r²SCAN run on La2Fe2Ga2C (C2/m) finished: highest magnetic moment on any atom = 2.15 Bohr magnetons, μ_0M = 0.00 T, magnitude of the spin polarization at the Fermi level = 0.0 %, energy change from FM to the most stable non-FM ordering = -230 meV per magnetic atom
r²SCAN+U run on AgFePdF6 (R3) finished: highest magnetic moment on any atom = 4.02 Bohr magnetons, μ_0M = 0.27 T
r²SCAN run on TlPdF6 (P4_2/m) finished: highest magnetic moment on any atom = 0.62 Bohr magnetons, μ_0M = 0.00 T, energy change from FM to the most stable non-FM ordering = -8 meV per magnetic atom
GGA-PBE run on Mn3Co4Sn (P4/mmm) finished: highest magnetic moment on any atom = 3.15 Bohr magnetons, μ_0M = 1.52 T, magnitude of the spin polarization at the Fermi level = 97 %, energy change from FM to the most stable non-FM ordering = 96 meV per magnetic atom
r²SCAN+U run on Mn3O4 (I4_1/a) finished: highest magnetic moment on any atom = 4.05 Bohr magnetons, μ_0M = 0.45 T, energy change from FM to the most stable non-FM ordering = -13 meV per magnetic atom; vs experiment: Mn3O4 (body-centred tetragonal, I41/amd): saturation magnetisation = 0.274 T (0 K); Mn3O4 (hausmannite, I41/amd): ordered moment = 3.64 μB (for Mn, 4.7 K, octahedral B site)
r²SCAN run on CoVO(PO4) (C2/c) finished: highest magnetic moment on any atom = 2.56 Bohr magnetons, μ_0M = 0.13 T, energy change from FM to the most stable non-FM ordering = -28 meV per magnetic atom
r²SCAN run on TiCoGe (F-43m) (remark: the magnetic order is undecided) finished: highest magnetic moment on any atom = 0.45 Bohr magnetons, μ_0M = 0.26 T, magnitude of the spin polarization at the Fermi level = 89 %, energy change from FM to the most stable non-FM ordering = 3 meV per magnetic atom
GGA-PBE run on NpPdPb (P6_3/mmc) finished: highest magnetic moment on any atom = 3.77 Bohr magnetons, μ_0M = 0.76 T, magnitude of the spin polarization at the Fermi level = 82 %, energy change from FM to the most stable non-FM ordering = 17 meV per magnetic atom
r²SCAN run on PaPtGe (Pnma) finished: highest magnetic moment on any atom = 0.78 Bohr magnetons, μ_0M = 0.00 T, energy change from FM to the most stable non-FM ordering = -7 meV per magnetic atom
r²SCAN+rVV10 run on ordered Cs0.5Li0.5CrAs (P4/nmm) finished: highest magnetic moment on any atom = 3.24 Bohr magnetons, μ_0M = 0.00 T, magnitude of the spin polarization at the Fermi level = 0.0 %, energy change from FM to the most stable non-FM ordering = -9 meV per magnetic atom
r²SCAN+U run on V3Tc2F15 (P-1) finished: highest magnetic moment on any atom = 2.09 Bohr magnetons, μ_0M = 0.09 T, magnitude of the spin polarization at the Fermi level = 100 %, energy change from FM to the most stable non-FM ordering = -82 meV per magnetic atom
GGA-PBE run on CsNbCl3 (P63/mmc) finished: highest magnetic moment on any atom = 1.20 Bohr magnetons, μ_0M = 0.00 T, energy change from FM to the most stable non-FM ordering = -155 meV per magnetic atom